clean (111) surface of rhodium, surface Rh atom (bonded to 9 Rh, and to C and S of the adsorbate; 0.2 Å above the adsorbate-free surface's top heavy atom) beside reacted thiophene (rearranged), coverage 1.01 per nm² by r2SCAN ΔSCF on r2SCAN+rVV10 geometries (remark: its lab check passed, but had no case like this; other products may be lower) => binding energy Eb of the rhodium 3d5/2 level with respect to the Fermi energy after calibration to one experimental line 307.43 eV, Rh 3d5/2 core-level shift with respect to the substrate line 0.21 eV, initial-state contribution to the Rh 3d5/2 core-level shift relative to the substrate peak -0.07 eV, final-state term of ΔEB(Rh 3d5/2) relative to the substrate peak 0.28 eV
GaN, Ge–H complex (Ge(Ga)–H(i)), charge 0, Cs symmetry, local vibrational mode: the highest of 3, mainly a stretch of Ge-H by RPBE at r2SCAN's lattice => harmonic wavenumber 1664 cm^-1
4H-SiC (space group P63mc), Be on C's site, 4H polytype, quasi-cubic (k) C site, charge +4, Be relaxed off the site, like an interstitial beside a vacancy by GGA-PBEsol (remark: from a small supercell, whose images affect the defect strongly) => on-site spring constant k_min of beryllium in the most compliant direction 8.4 eV/Å², intermediate principal value of the onsite force-constant tensor Φii of the beryllium atom 12.7 eV/Å², on-site force constant of Be along the stiffest direction 12.8 eV/Å²
CF3COOH-adsorbed hydroxylated m-HfO2 (-111) surface, 2.3 bridging and 2.3 terminal OH groups/nm², coverage 0.76 per nm², intact by ωB97M-V//r2SCAN+rVV10 (remark: not checked against measurements; at best metastable, as a reacted form is lower in r2SCAN+rVV10; a bond of the surface opens) => adsorption energy (negative if bound) -1.98 eV
reaction Al(CH3)2(Cp)* → Al(CH3)2* + (Cp)* on Al-terminated RuAl(100) by harmonic transition-state theory on rev-vdW-DF2 (remark: this method missed its lab check on barriers) => log10 of the forward rate coefficient in s⁻¹ at 200 °C 11.6, log10 of the forward rate coefficient in s⁻¹ at 300 °C 11.9, log10 of the forward rate coefficient in s⁻¹ at 400 °C 12.2, 300 °C reverse rate constant per site at unit coverages, log10(k/s⁻¹) 11.7, base-10 logarithm of the reactive sticking coefficient at 300 °C 0.0
first transition state in the aqueous oxidation of the Ge-Ge bond of GeH(GeH3)F-GeH3 (a cluster model of germanium) by H2O2, 3 further explicit waters, etchant at 1 mol/L, multistep oxidation; at this point: Ge-O forms and 2 H transfers by B3LYP-D4/C-PCM => r(Ge–Ge_leaving) 2.444 Å, magnitude of the unstable-mode frequency 440 cm^-1, forming Ge–O bond distance 2.050 Å, bond angle between the attacking and departing groups 96 degrees
cyclo[CCCHCHCHCH]* + O* → cyclo[CCCCHCHCH]* + OH* on Ir(111) by harmonic transition-state theory on RPBE//rev-vdW-DF2 => log10(kf/s⁻¹) at 200 °C, per site at unit coverages -5.3, log10(kf/s⁻¹) at 300 °C, per site at unit coverages -2.1, log10(kf/s⁻¹) at 400 °C, per site at unit coverages 0.1, 300 °C reverse rate constant per site at unit coverages, log10(k/s⁻¹) 6.5
the gas-phase ligand exchange TiF4 + Al(N(CH3)2)3 → Ti(N(CH3)2)F3 + Al(N(CH3)2)2F by r2SCAN-D4//ωB97X-D3(BJ) (remark: not checked against measurements) => heat of reaction ΔH at 298 K -32.7 kJ mol⁻¹
amorphous oxide of In and Zn in the atomic ratio 5:1, O atom (bonded to 3 In; 2.25 Å from the defect) at interstitial H (charge -1; as a hydroxyl; nearest metals In at 2.4 Å, In at 2.7 Å, In at 2.7 Å, In at 2.7 Å and In at 2.8 Å) by r2SCAN meta-GGA (remark: not checked against measurements; a learned potential made the glass; it may ionize in a larger cell; metals trap two of the electrons, and in HSE06 such forms are almost never as stable as charge +1; without the cell's charged background, about 0.2 eV higher per unit of positive charge; with the core hole its sign may differ) => initial-state O 1s core-level shift (CLS) from the mean O binding energy in the defect-free film -0.22 eV, initial-state chemical shift of the O 1s XPS binding energy from the same atom's defect-free value -0.17 eV
Ga2O3 with an amorphous structure, Ga atom (neighbours O at 1.78, 1.88 and 1.93 Å; nearest metal Ga at 2.97 Å; 1.7 Å from the defect) with the most spin in its sphere at an O vacancy (charge +1; the missing O was bonded to 4 Ga; nearest metals Ga at 1.7 Å, Ga at 2.1 Å, Ga at 2.2 Å, Ga at 2.3 Å and Ga at 3.3 Å) by LAK on r2SCAN geometries (remark: a learned potential made the glass; this form is never the stable one in HSE06) => local s spin magnetization inside the PAW sphere 0.140 electrons, on-site p spin magnetisation within the PAW radius 0.124 electrons, d contribution to the atomic spin moment inside the PAW sphere 0.001 electrons
bare copper(111), full inhibitor layer of phenylphosphonic acid (bound by PhPO3H2 → PC6H6O3* + ½ H2), 1.48 nm² cell, 4.7 molecules per nm² by r2SCAN+rVV10 (remark: some protons have moved) => θ_vdW 0.99, largest gap diameter 0.6 Å, mean z_top of the molecules above the surface 8.1 Å
anatase TiO2 with 1 N for O and 1 F for O in 16 formula units, lowest arrangement found, stress-free, space group Pmm2, the ideal anatase cell's axes a ≤ b, single domain at 0 K and fixed strain by DFT-LDA (remark: the same calculation in r2SCAN+rVV10 missed its lab check) => dielectric constant along b between fields of ±1 MV/cm 52.1, ΔPb from 0 to 1 MV/cm (E ∥ b) 4.52 μC/cm2, stored energy density at 1 MV/cm along the b axis 2.25 J/cm³
a-Si3N4 with an areal density of 4.3 per nm² for NH2 and 4.3 per nm² for NH, reaction N-H* + MoO2Cl2 → N-MoO2Cl* + HCl at a full inhibitor layer of benzenethiol (bound by PhSH + NH2* → C6H5S* + NH3; 3.4 per nm²), 1.16 nm² cell, gas at 10 Pa by transition-state theory on optB88-vdW//r2SCAN+rVV10 (remark: not checked against measurements; its edge-sharing tetrahedra may be unusually reactive; one patch of a glass that a learned potential made; the slab has a lower form; with estimated vibrations) => log10 of the net turnover frequency in s⁻¹ at 250 °C, neglecting competing reactions -7.5, log10 of the net turnover frequency in s⁻¹ at 400 °C, neglecting competing reactions -6.0, log10 of the net turnover frequency in s⁻¹ at 550 °C, neglecting competing reactions -4.9
TiSi2-type Al2Ru by optB88-vdW//rev-vdW-DF2 => ΔfH at T = 298 K within the harmonic approximation -0.697 eV per atom
interstitial H in a non-crystalline In-Ga-Zn mixed oxide (In:Ga:Zn = 10:1:1 by moles of metal), 177-atom sample no. 3 by r2SCAN meta-GGA (remark: a learned potential made the glass; not checked against measurements) => average energy across every O site relative to the most stable form found, +1 charge state 0.85 eV, σE over all O sites, q = +1 0.37 eV
surface reaction CH3NCH2* → CH3NCH* + H* on the Al-terminated γ-TiAl(110) surface by harmonic transition-state theory on RPBE//rev-vdW-DF2 => log10 of the forward rate coefficient in s⁻¹ at 200 °C 10.2, log10 of the forward rate coefficient in s⁻¹ at 300 °C 10.7, log10 of the forward rate coefficient in s⁻¹ at 400 °C 11.2, 300 °C reverse rate constant per site at unit coverages, log10(k/s⁻¹) 6.6, base-10 logarithm of the reactive sticking coefficient at 300 °C -3.9
hexagonal GeNi2Sr (space group P63/mmc), r2SCAN structure by PBEsol + Boltzmann transport with a constant relaxation time (remark: the same calculation in r2SCAN missed its lab check on Hall coefficients for a constant mean free path; so anisotropic that a polycrystal's value can lie far from the mean) => weak-field ordinary Hall coefficient at 295 K with the magnetic field along the a axis -0.497 ×10⁻¹⁰ m³/C, initial slope dρ_H/dB of the ordinary Hall resistivity at 295 K for B ∥ c (negative if electron-like) 0.861 ×10⁻¹⁰ m³/C, orientationally averaged weak-field ordinary Hall coefficient at 295 K -0.044 ×10⁻¹⁰ m³/C
rutile-structured TiO2 with Ti-site Hf substitution (3 in 8 f.u.), one quasi-random cell, stress-free, space group Imm2, the ideal rutile cell's axes a ≤ b, single domain at 0 K and fixed strain by DFT-LDA (remark: the same calculation in r2SCAN+rVV10 missed its lab check; the cell is polar, so this may be a frozen ferroelectric's response; undoped rutile TiO2 comes out much too soft) => smallest principal static dielectric constant εs,min 44.9, middle eigenvalue of ε_static 72.2, maximum principal static relative permittivity 77.0
H-terminated Si(100)-(2×1) (one H per dimer atom), band of the umbrella of CH3 bonded to C (one mode per cell) at the reacting site after the step Si-H* + Si(nPr)(OMe)3 → Si-Si(nPr)(OMe)2* + MeOH, 1.2 nm² cell by rev-vdW-DF2 (remark: the product may have lower forms) => harmonic wavenumber 1356 cm^-1
unsupported (111) nanosheet comprising 5 cationic layers of m-ZrO2 (P21/c), bare by LDA on r2SCAN+rVV10 geometries (remark: not checked against measurements) => surface energy (mean of both faces) 1.52 J/m2, energy with respect to the bulk monoclinic (P21/c) phase 468.5 meV per cation, abs. face-to-face vacuum-level offset 0.00 eV
h-BN, interstitial Al atom (Al(i)) by r2SCAN+rVV10 with HSE06 band edges (remark: a lower state may be missing; an unsure finite-size correction) => ZPL position for electron capture by a center of charge +3 3.73 eV, dFC (electron capture, initial charge state +3) 1.19 eV, mean phonon energy of the q → q − 1 electron-capture transition with q = +3 46 meV, lower bound on the Huang–Rhys factor S for electron capture in charge state +3 26.0, classical CC-diagram barrier to nonradiative electron trapping by a defect of charge +3 1.35 eV, free-to-bound emission linewidth at room temperature (electron capture in charge state +3) 0.65 eV
bond-breaking step Si2H6* → SiH3SiH2* + hydrogen adatom on molybdenum (110) with a preadsorbed (CH3)3CN density of 1.7 nm⁻², 1.75 nm² cell by RPBE//rev-vdW-DF2 (remark: not checked against measurements; an adsorbed state may be short-lived; only a state on top of the layer, and a chemisorbed one may have been missed; it may split as it lands) => reaction energy at infinite separation of the adsorbed species -2.55 eV
CH2CHCHCH2 adsorbed on Ru(10-15) by detailed balance with unit sticking on RPBE//rev-vdW-DF2 (remark: the same calculation in rev-vdW-DF2 missed its lab check on binding energies) => log10 of the rate constant for desorption in s⁻¹ at 200 °C -3.5, log10 of the rate constant for desorption in s⁻¹ at 300 °C 0.2, log10 of the rate constant for desorption in s⁻¹ at 400 °C 2.8
hexagonal AlN (space group P63mc), TED, Burgers vector 1/3⟨11-20⟩, line along [0001], glide plane (1-100), core structure: 5/7 ring, dipole array with cores 18 Å apart by r2SCAN meta-GGA (remark: not checked against measurements; microscopy shows another core structure) => lower end of the bond-angle range in the core region 80 degrees, maximum bond angle at the dislocation core 135 degrees